Computed values

We ran ωB97M-V/SMD//B3LYP-D4 on the cleavage of the Si–H bond in the SiH(SiH3)2–H cluster model of silicon by F⁻ in aqueous solution (1 M etchant, 3 more waters treated explicitly, associative channel) (remark: this method missed its lab check) and found that its gas-phase electronic component of the free-energy barrier at 25 °C is 5.8 kJ/mol, its continuum solvation term of the activation Gibbs energy ΔG‡ at 25 °C is 58.6 kJ/mol, its vibrational zero-point term in the activation Gibbs energy at T = 25 °C is 0.9 kJ/mol, its finite-temperature enthalpy correction to the Gibbs free energy barrier (without ZPVE) at 25 °C is -1.3 kJ/mol and its entropy term (-TΔS) of the free energy barrier at 25 °C is 53.5 kJ/mol.

We ran optB88-vdW//rev-vdW-DF2 on the surface reaction Ti(NH2)Br2(ads) + H(ads) → Ti(NH2)Br(ads) + HBr(ads) on N/Ti-terminated TiN(100) (remark: the same calculation in rev-vdW-DF2 missed its lab check; the saddle is only one stage's, and another may be higher; freeing the products takes more than this barrier; DFT didn't follow the whole path; a reactant or product has no intact minimum) and found that its energy barrier measured from the isolated adsorbed reactants is 2.07 eV.